Calculated properties

crystal	system	functional	remark	result
a-HfO₂ (OH coverage 6.7 nm⁻²) after O-H(surf) + Ru(PhEt)(Et-chd)(g) → O-Ru(PhEt)(Et-chd·H)(surf)	H2 adsorbed, in-plane cell area 1.19 nm²	transition-state theory on HSE06-D3(BJ)//r²SCAN+rVV10	not checked against measurements; one patch of a glass that a learned potential made; the precursor's own reaction is doubtful	Arrhenius activation energy of molecular desorption at 250 °C 0.09 eV; log10 of the molecular desorption rate constant in s⁻¹ at 150 °C 12.3; log10 of the molecular desorption rate constant in s⁻¹ at 250 °C 12.5; log10 of the molecular desorption rate constant in s⁻¹ at 350 °C 12.6; log10 of the molecular desorption rate constant in s⁻¹ at 450 °C 12.7
tungsten (110) surface with an ordered (2×1) oxygen adlayer in three-fold hollows at half-monolayer coverage	MoO2Cl2 adsorbed on a full inhibitor layer of aniline (bound by aniline → C6H6N* + ½ H2; 3.5 per nm²), less one molecule per cell,, in-plane cell area 1.70 nm²	transition-state theory on rev-vdW-DF2//r²SCAN+rVV10	not checked against measurements; with estimated vibrations	Arrhenius activation energy of molecular desorption at 400 °C 2.06 eV; log10 of the molecular desorption rate constant in s⁻¹ at 250 °C -1.6; log10 of the molecular desorption rate constant in s⁻¹ at 400 °C 2.8; log10 of the molecular desorption rate constant in s⁻¹ at 550 °C 5.6
clean TiN(100)	WOCl4 adsorbed on a full inhibitor layer of butanethiol (bound by BuSH → C4H9S* + ½ H2; 5.6 per nm²), in-plane cell area 1.78 nm²	transition-state theory on optB88-vdW//r²SCAN+rVV10	not checked against measurements; the adsorbed precursor is ionized, so this holds only at about one per cell; the reference layer relaxed to a lower form; with estimated vibrations	Arrhenius activation energy of molecular desorption at 400 °C 0.70 eV; log10 of the molecular desorption rate constant in s⁻¹ at 250 °C 10.0; log10 of the molecular desorption rate constant in s⁻¹ at 400 °C 11.5; log10 of the molecular desorption rate constant in s⁻¹ at 550 °C 12.4
clean (0001) surface of ruthenium	dimethylbis(methylcyclopentadienyl)hafnium adsorbed on a full inhibitor layer of aniline (bound by aniline → C6H6N* + ½ H2; 1.9 per nm²), in-plane cell area 1.57 nm²	transition-state theory on r²SCAN+rVV10	not checked against measurements; with estimated vibrations	Arrhenius activation energy of molecular desorption at 250 °C 0.93 eV; log10 of the prefactor of molecular desorption in s⁻¹ at 250 °C 18.4; log10 of the molecular desorption rate constant in s⁻¹ at 150 °C 7.3; log10 of the molecular desorption rate constant in s⁻¹ at 250 °C 9.5; log10 of the molecular desorption rate constant in s⁻¹ at 350 °C 10.9
amorphous SiO₂ with 4.1×10¹⁴ OH/cm²	bis(ethylcyclopentadienyl)ruthenium adsorbed on a full inhibitor layer of benzoic acid (bound by PhCOOH + OH* → C7H5O2* + H2O; 3.4 per nm²), less one molecule per cell,, in-plane cell area 1.45 nm²	transition-state theory on optB88-vdW//r²SCAN+rVV10	not checked against measurements; one patch of a glass that a learned potential made; the slab has a lower form; with estimated vibrations	Arrhenius activation energy of molecular desorption at 250 °C 1.49 eV; log10 of the molecular desorption rate constant in s⁻¹ at 150 °C 0.5; log10 of the molecular desorption rate constant in s⁻¹ at 250 °C 3.9; log10 of the molecular desorption rate constant in s⁻¹ at 350 °C 6.2